First-principles data

r²SCAN+rVV10 predicts that Mg2Hg2Te3Se in C2 has a bulk modulus of 42 GPa.

r²SCANh predicts that Ba8Zn15SnO24 in Fmm2 has a calculated band gap with spin-orbit coupling of 1.70 eV, a density of 6.61 g/cm³ and an energy above competing phases of 84 meV/atom.

r²SCAN+rVV10 gives KPrSe2 in R-3m a density of 4.52 g/cm³ and an energy above competing phases of -153 meV/atom.

r²SCAN+rVV10 predicts that the (11-1) Ag2PbSe3 surface in Cc (remark: perhaps lowered by a distortion) has a surface energy of 0.4 J/m2.

r2SCAN predicts that the (21-30) ZrAgZn surface in P63/mmc has a work function of 4.6 eV.

r2SCAN gives spinel HgAl2S4 a density of 4.63 g/cm³, an energy above competing phases of 19 meV/atom and a cohesive energy of 3.75 eV/atom. When it is measured, the density is 4.68 g/cm³ (spinel, metastable high-pressure phase, X-ray density).

r²SCAN+rVV10, averaged at 300 K gives Cs2Zn3SnP4 in Ibam a mean hole mass of 0.64 mₑ.

r2SCAN gives HoNiHg in Cmcm a formation energy of -0.5 eV/atom.

HSE06 predicts that Ge5As2Te8 in P-3m1 has a calculated least direct gap of 0.34 eV.

HSE06 predicts that TbCuW2O8 in P-1 (remark: 4f levels left out) has a calculated band gap of 2.7 eV.

r2SCAN gives the (110) WIr31 surface in Pm-3m a surface energy of 3.0 J/m2.

HSE06 predicts that Mg2SiO4 in Fd-3m has a magnetic moment of 0.0 μB/atom.

r2SCAN predicts that Fe13Si3 in Pm-3m has a volume of 11 Å³/atom.

HSEsol predicts that Ba2SnTe3 in C2/c has a formation energy of -1.4 eV/atom.

r2SCAN predicts that the (10-17) TlY(BO3)2 surface in R-3 (remark: perhaps lowered by a distortion) has a surface energy of 0.8 J/m2.

r2SCAN gives the (111) Zr3Ga2 surface in P4/mbm a surface energy of 1.9 J/m2.